Crystal; Space group; System; Theory; Remark; Result
wurtzite GaN with Ca on 8.33% of the cation sites and Si on 8.33% of the cation sites; -; (0001) film at 0% biaxial strain, one quasi-random Ga40Ca4Si4N48 cell, single domain; DFT (LDA); not checked against measurements; "elastic constant C11 322 GPa; elastic constant C12 130 GPa; elastic constant C13 108 GPa; elastic constant C33 346 GPa; elastic constant C44 83 GPa"
single added Co atom in borophosphosilicate glass of composition B:P:Si = 3:2:14; -; charge +1, Fermi level at mid-gap, mean over cells' lowest sites; r2SCAN+rVV10 on r2SCAN geometries; "not checked against measurements; the glass is a bond-switching model"; "solution energy (against bulk Co) 1.65 eV; solution energy (against a free Co atom) -3.25 eV"
three-Si-backbonded C dangling bond plus SH near the interface between SiO₂ and the polar faces of 4H-SiC; -; 1.0 Å into the 4H-SiC from interface 2, the C face, (000-1), of 4H-SiC against SiO2; TASK; "one site in one model; one charge is only metastable; a lower structure may be missing; a nearby site is lower; a lower state of another sort isn't counted; its depth differs with its charge; the same calculation in HSE06 missed its lab check"; transition level above valence band of 4H-SiC (+1/0) -0.11 eV
gas-phase conversion of BF₂CH₃ to BF₃ via protonolysis by HF with release of CH₄; -; -; ωB97M-V//ωB97X-D3(BJ); -; "Eckart tunneling factor at the highest transition state (100 °C) 2.9; Eckart tunneling factor at the highest transition state (200 °C) 1.8; Eckart tunneling factor at the highest transition state (300 °C) 1.5; Eckart tunneling factor at the highest transition state (400 °C) 1.3"
decomposition of chemisorbed or physisorbed CH₃CH(CH₃)O to surface-bound CH₃CHCH₃ and O on N/Ti-terminated TiN(100); -; -; RPBE//rev-vdW-DF2; -; activation barrier from the adsorbed reactant 1.56 eV
ZrHfO₄; #7; lanthanum substitutional on zirconium next to the oxygen vacancy, on the O site with 1 Hf + 2 Zr neighbours at a mean 2.11 Å, net spin 1 μB at charge +2 and 0 μB at charge +1; HISS; -; "mass-weighted displacement ΔQ between the charge states (+2/+1) 3.30 amu^½ Å; largest displacement of an atom between the charge states (+2/+1) 0.18 Å"
GaP (F-43m) with Ge on 3.12% of the P sites (7.7×10²⁰ cm⁻³); -; periodic array of neutral dopants, at the undoped r2SCAN lattice, no spin-orbit coupling; TASK on r2SCAN geometries; not checked against measurements; number of free holes per dopant 1
Ru(0001) (clean); -; "band of the skeletal bend at N bonded to two C, Ru and Ta (mixed with the Ta-N stretch of N bonded to two C, Ru and Ta; rock of CH3 bonded to N; the higher in wavenumber of 2 such; 2 modes per cell) at the reacting site after the step Ta(NMe2)5 → Ta(NMe2)4* + NMe2*, 1.0 nm² cell"; rev-vdW-DF2; "such values missed their lab check in r2SCAN+rVV10; the product may have lower forms"; harmonic wavenumber (intensity-weighted mean) 536 cm-1
CuCl₂(001) slab; -; reaction Cu* + Cl* + CH3SH(g) → Cu(SCH3)* + HCl(g) at a top Cu atom (originally bonded to 4 Cl), 1.67 nm² cell; RPBE//r2SCAN+rVV10; "not checked against measurements; a lower magnetic state may exist; its electronic state is in doubt"; reaction energy of the ligand's uptake -0.06 eV
bare RuAl(110); -; ordered monolayer of the amine C6H7N (R-NH2 → RNH2*, R = phenyl), 3.99 molecules per nm², 2 per cell; optB88-vdW on rev-vdW-DF2 geometries; "this kind of calculation missed its lab check; r2SCAN+rVV10's magnetism here may be an artefact; such changes were mostly too negative; noisy by about 0.05 eV"; change in work function on coating -1.90 eV
Ge(111) terminated with 1 ML H (one per top Ge atom) and carrying an extra 3.2 H/nm²; -; 1.25 nm² cell; r2SCAN+rVV10; "a rebuilt layer, which a real surface needn't reach; from a provisional projection"; "mean H-Ge ICOHP (added H bonded to 1 Ge) -6.12 eV; mean H-Ge bond order ICOBI (added H bonded to 1 Ge) 0.92"
W(110), with half a layer of O in threefold hollows (2×1); -; "Hf atom (in Cl3Hf; bonded to 3 Cl, and to 2 O and W of the surface) of the adsorbed product of the step HfCl4 → HfCl3* + Cl*, coverage 0.88 per nm²"; r2SCAN+rVV10; the product may have lower forms; "shortest bond length Hf-Cl 2.33 Å; longest bond length Hf-Cl 2.57 Å; shortest bond length Hf-O (to the surface) 1.97 Å; longest bond length Hf-O (to the surface) 2.06 Å; bond length Hf-W (to the surface) 3.26 Å; height above the adsorbate-free surface's top heavy atom 1.4 Å"
amorphous In-Ga oxide (In:Ga = 2:1); -; "O atom (bonded to 2 In and 1 Ga; 3.20 Å from the defect) at interstitial H (charge +1; as a hydroxyl; nearest metals In at 2.5 Å, In at 2.7 Å, In at 2.7 Å, In at 2.8 Å and In at 2.9 Å)"; DFT (r2SCAN); "not checked against measurements; a learned potential made the glass; without the cell's charged background, about 0.2 eV higher per unit of positive charge; with the core hole its sign may differ"; "initial-state O 1s binding-energy shift (relative to its element's mean in the defect-free film) 0.06 eV; initial-state O 1s binding-energy shift (relative to the same atom without the defect) 0.06 eV"
monoclinic HfO2; P21/c; Pb on Hf's site, charge +1, spin 1/2, about C1 symmetry, nucleus: O with 2 Hf at 2.14 to 2.17 Å and 1 Pb at 2.35 Å, with the most spin; hybrid DFT (HSE06); -; net p spin on the atom (in its PAW sphere) 0.642 electrons
h-BN; -; boron-on-nitrogen antisite defect next to a nitrogen-on-boron antisite defect, at the measured lattice, charge +1, spin 1/2, about Cs symmetry, nucleus: N with 1 N at 1.34 Å and 2 B at 1.45 to 1.54 Å, with the most spin; hybrid DFT (HSE06); -; "isotropic ¹⁴N hyperfine coupling a 14.7 MHz; axial ¹⁴N hyperfine coupling b (A∥ = a + 2b) 20.1 MHz; net spin on the atom (in its Voronoi cell) 0.357 electrons; net s spin on the atom (in its PAW sphere) 0.010 electrons; net p spin on the atom (in its PAW sphere) 0.246 electrons"
Al₃Ni₂; #164; platinum diffusion by exchange with a vacancy, on Ni's site, paired with a vacancy of Ni, rich limits set by the pure elements or spontaneous vacancies, ignoring other compounds; DFT (r2SCAN); "this method missed its lab check; diffusion in real samples may be far faster"; "activation energy of diffusion with equilibrium vacancies (Ni-rich) 4.84 eV; activation energy of diffusion with equilibrium vacancies (Al-rich) 3.24 eV"
zinc-blende GaAs; F-43m; Cu on Ga's site next to Sn on Ga's site, charge -1, atom: Sn with 4 As at 2.58 to 2.61 Å, part of the defect; PBEsol ΔSCF on r2SCAN geometries; "such values missed their lab check, which had only other elements; one k-point can split like atoms by about 0.3 eV"; core-level Sn 3d binding-energy shift (relative to Sn on Ga's site at charge +1) -0.56 eV
a-In-Zn-O (cation ratio In:Zn = 5:1); -; "O atom (bonded to 4 In; 3.79 Å from the defect) at an O vacancy (charge 0; the missing O was bonded to 4 In; nearest metals In at 1.9 Å, In at 2.3 Å, In at 2.5 Å, In at 2.7 Å and Zn at 3.1 Å)"; HSE06 on r2SCAN geometries; "such values missed their lab check; a learned potential made the glass; it may ionize in a larger cell"; quadrupole coupling C_Q of ¹⁷O -3.24 MHz
uncoated rutile-phase GeO₂(110); -; ordered monolayer of the sulfonic acid C8H18O3S (R-SO3H → RSO3* + H*, R = octyl, H* on a surface anion), 2.8 molecules per nm², 1 per cell; rev-vdW-DF2; "this kind of calculation missed its lab check; sensitive to the slab's thickness; such tilts were far too large"; tilt of the tails from the surface normal 58 degrees
4H-SiC(0001), with one OH on each top Si atom; -; recoil ejection of C from the surface, kick along the outward normal to the C atom, which has 4 C-Si bonds to the surface and lies 2.67 Å below the highest atom, 0.98 nm² cell at 0 K; PBEsol on r2SCAN geometries; not checked against measurements; frozen-atom removal energy (to take neutral C far away with every atom frozen) 13.63 eV
O_As near the Al₂O₃/As-terminated In₀.₅Ga₀.₅As(001) interface; -; 7.3 Å into the In0.5Ga0.5As from interface 1, the upper As-terminated (001) face of In0.5Ga0.5As against Al2O3, at a site bonded to 2 Ga + 2 In; hybrid DFT (HSE06); one site in one model; "net spin moment (charge state 0) 1 μB; length of the O atom's shortest bond, to Ga (charge state 0) 1.924 Å; intrinsic atomic orbital (IAO) charge of the O atom (charge state 0) -0.77 e; largest Hirshfeld spin of one atom, on Ga (charge state 0) 0.32 μB"
the reaction MoF5* + H* → MoF4* + HF* on Mo/Si-terminated tetragonal MoSi2(110); -; -; harmonic transition-state theory on RPBE//rev-vdW-DF2; -; "log10 of the forward rate constant in s⁻¹ (200 °C, per site at unit coverages) -3.8; log10 of the forward rate constant in s⁻¹ (300 °C, per site at unit coverages) -1.0; log10 of the forward rate constant in s⁻¹ (400 °C, per site at unit coverages) 1.0; log10 of the backward rate constant in s⁻¹ (300 °C, per site at unit coverages) 0.3"
near-interface Au_Si–H complex in HfO₂/SiO₂/Si₀.₇₅Ge₀.₂₅(001) with Si₀.₇₅Ge₀.₂₅ strained to Si; -; 3.0 Å into the Si0.75Ge0.25 from interface 1, the upper (001) face of Si0.75Ge0.25 against SiO2; hybrid DFT (HSE06); "one site in one model; this method missed its lab check"; isotropic Si-29 hyperfine coupling of the atom with the most spin (charge state -1) -170.1 MHz
H-terminated Si(110) (apart from the reaction site); -; band of the bend of SiH bonded to three Si (4 modes per cell) at the reacting site after the step SiHCl3(g) → SiHCl2* + Cl* (at two bonded surface atoms (bare Ge and bare Ge)), 1.3 nm² cell; DFT (PBEsol); "not checked against measurements; the product may have lower forms; rough, from few k-points"; infrared intensity (per cell, summed over both in-plane directions) 730 km/mol